MS2 predicts that CaCdSe2 (P4/mmm) has an electronic DOS in a window of about ±0.2 eV centered on the Fermi energy of 0.122 states/eV per atom.

r²SCAN+SOC predicts that Er$_{3}$InO (Pm$\bar{3}$m) has an electronic DOS in a window of about ±0.2 eV centered on the Fermi energy of 1.406 states/eV per atom, a maximum site-projected spin moment of 2.550 Bohr magnetons and a largest orbital moment magnitude on any atom of 1.050 Bohr magnetons.

GGA-PBEsol gives Ti2Si (I4/mcm) an electronic DOS in a window of about ±0.2 eV centered on the Fermi energy of 0.510 states/eV per atom, a polarization-averaged intraband plasma energy of 3.132 eV, a basal-plane Drude plasma energy ħω_p of 2.635 eV, an ω$_{p}$ ∥ c of 3.942 eV, a directionally averaged resistivity–mean free path product of 18.80 10⁻¹⁶ Ω m² and an in-plane ρ$_{0}$ × λ (⊥ c) of 25.33 10⁻¹⁶ Ω m².

r²SCAN predicts that LiAu$_{2}$Sn (Fm$\bar{3}$m) has an electronic DOS in a window of about ±0.2 eV centered on the Fermi energy of 0.274 states/eV per atom, a polarization-averaged intraband plasma energy of 7.046 eV and a directionally averaged resistivity–mean free path product of 11.30 10⁻¹⁶ Ω m².

r²SCAN predicts that Lu$_{3}$RhNi$_{2}$ (P4/mmm) (at the lattice parameters of Sc$_{3}$RhNi$_{2}$) has an electronic DOS in a window of about ±0.2 eV centered on the Fermi energy of 0.511 states/eV per atom.

DFT-LDA predicts that W2GeSi3 (C2) has an electronic DOS in a window of about ±0.2 eV centered on the Fermi energy of 0.363 states/eV per atom.

GGA-PBEsol predicts that AlB2 (P6/mmm) (-1% uniaxial strain along [0001]) has an electronic DOS in a window of about ±0.2 eV centered on the Fermi energy of 0.121 states/eV per atom, an E$_{strain}$ of 1.306 meV/atom and a uniaxial stress (+ tensile, − compressive) of -4.726 GPa.

DFT-LDA predicts that Ti$_{2}$TaPd$_{3}$Ge$_{3}$ (Amm2) has an electronic DOS in a window of about ±0.2 eV centered on the Fermi energy of 0.494 states/eV per atom.

WC+SOC predicts that FeGa (Pm$\bar{3}$m) (at the lattice parameters of FeAl) has an electronic DOS in a window of about ±0.2 eV centered on the Fermi energy of 1.144 states/eV per atom, a mean Fermi speed of 2.782 10⁵ m/s and a maximum site-projected spin moment of 0.699 Bohr magnetons.

DFT-LDA gives HfZrPt$_{2}$Ga$_{4}$ (Amm2) (under 4 GPa) an electronic DOS in a window of about ±0.2 eV centered on the Fermi energy of 0.379 states/eV per atom.

MS2 gives LuPd$_{2}$Ga$_{2}$ (I4/mmm) (at the lattice parameters of LuPd$_{2}$Si$_{2}$) an electronic DOS in a window of about ±0.2 eV centered on the Fermi energy of 0.569 states/eV per atom.

r²SCAN gives In$_{3}$NSb$_{2}$ (I$\bar{4}$m2) an electronic DOS in a window of about ±0.2 eV centered on the Fermi energy of 0.205 states/eV per atom.

GGA-PBEsol predicts that TiNiCuAl (F$\bar{4}$3m) has an electronic DOS in a window of about ±0.2 eV centered on the Fermi energy of 0.511 states/eV per atom, a mean Fermi speed of 3.154 10⁵ m/s, an arithmetic mean of the Voigt and Reuss shear moduli of 67.91 GPa, a Young's modulus E in the Hill approximation of 179.2 GPa, a C11 of 209.9 GPa and a C12 of 143.3 GPa.

rev-vdW-DF2 gives NbW$_{3}$ (Immm) (under 6 GPa) an electronic DOS in a window of about ±0.2 eV centered on the Fermi energy of 0.390 states/eV per atom and a mean Fermi speed of 7.925 10⁵ m/s.

SOGGA predicts that TaWTi$_{2}$C$_{4}$ (P3m1) (at the lattice parameters of TaWMo$_{2}$C$_{4}$) has an electronic DOS in a window of about ±0.2 eV centered on the Fermi energy of 0.596 states/eV per atom.

optPBE-vdW predicts that MnPd$_{2}$Pb (Fm$\bar{3}$m) has an electronic DOS in a window of about ±0.2 eV centered on the Fermi energy of 0.552 states/eV per atom, a mean Fermi speed of 5.632 10⁵ m/s, a spin polarization near the Fermi level of -3.59 % and a maximum site-projected spin moment of 4.012 Bohr magnetons.

r²SCAN predicts that EuCu2Sn2 (C2/m) (on the lattice of CaCu2Sn2) (remark: doubtful) has an electronic DOS in a window of about ±0.2 eV centered on the Fermi energy of 0.954 states/eV per atom.

HSE gives ScIrRh$_{6}$ (Fm$\bar{3}$m) an electronic DOS in a window of about ±0.2 eV centered on the Fermi energy of 0.693 states/eV per atom.

HSE12s predicts that 1T-palladium diselenide (under 10 GPa) has an electronic DOS in a window of about ±0.2 eV centered on the Fermi energy of 0.312 states/eV per atom and a mean Fermi speed of 6.098 10⁵ m/s.

GGA-PBEsol predicts that InTlBi$_{2}$ (I$\bar{4}$2d) has an electronic DOS in a window of about ±0.2 eV centered on the Fermi energy of 0.168 states/eV per atom.

r²SCAN+SOC gives ReRh$_{2}$ (Cmcm) (under 7.5 GPa) an electronic DOS in a window of about ±0.2 eV centered on the Fermi energy of 0.598 states/eV per atom.

DFT-LDA predicts that ZnSbSe (Pmn2$_{1}$) has an electronic DOS in a window of about ±0.2 eV centered on the Fermi energy of 0.313 states/eV per atom.

HSE predicts that CaNi$_{3}$ZnAl (P2/m) has an electronic DOS in a window of about ±0.2 eV centered on the Fermi energy of 0.382 states/eV per atom.

MS2 predicts that Sr2AgAl (P4/mmm) (remark: doubtful) has an electronic DOS in a window of about ±0.2 eV centered on the Fermi energy of 0.748 states/eV per atom.

GGA-PBEsol predicts that NiCuTe (F-43m) (at 10 GPa) has an electronic DOS in a window of about ±0.2 eV centered on the Fermi energy of 0.448 states/eV per atom and a mean Fermi speed of 6.790 10⁵ m/s.

r²SCAN predicts that SrAu2GaSn (I-4m2) has an electronic DOS in a window of about ±0.2 eV centered on the Fermi energy of 0.411 states/eV per atom, a polarization-averaged intraband plasma energy of 5.849 eV, a basal-plane Drude plasma energy ħω_p of 6.344 eV, an ω$_{p}$ ∥ c of 4.707 eV, a directionally averaged resistivity–mean free path product of 13.03 10⁻¹⁶ Ω m² and an in-plane ρ$_{0}$ × λ (⊥ c) of 10.86 10⁻¹⁶ Ω m².

TPSS predicts that V$_{2}$CN (P3m1) (at the lattice parameters of Ta$_{2}$CN) has an electronic DOS in a window of about ±0.2 eV centered on the Fermi energy of 0.898 states/eV per atom, a mean Fermi speed of 1.500 10⁵ m/s, a spin polarization near the Fermi level of 73.38 % and a maximum site-projected spin moment of 1.807 Bohr magnetons.

vdW-DF-cx predicts that Hf2SnS3Te3 (P3m1) has an electronic DOS in a window of about ±0.2 eV centered on the Fermi energy of 0.245 states/eV per atom.

GGA-PBEsol gives Ba$_{3}$Ca (Pm$\bar{3}$m) (at the lattice parameters of Ba$_{3}$Sr) an electronic DOS in a window of about ±0.2 eV centered on the Fermi energy of 1.912 states/eV per atom, a mean Fermi speed of 1.915 10⁵ m/s, a polarization-averaged intraband plasma energy of 2.163 eV and a directionally averaged resistivity–mean free path product of 20.64 10⁻¹⁶ Ω m².

r²SCAN+SOC gives In2AuAg (Fm-3m) an electronic DOS in a window of about ±0.2 eV centered on the Fermi energy of 0.381 states/eV per atom.

GGA-PBEsol gives HfTiSe4 (P2/m) an electronic DOS in a window of about ±0.2 eV centered on the Fermi energy of 0.202 states/eV per atom.

MS-PBEl gives YMgLa$_{2}$ (Fm$\bar{3}$m) an electronic DOS in a window of about ±0.2 eV centered on the Fermi energy of 1.229 states/eV per atom and a mean Fermi speed of 3.184 10⁵ m/s.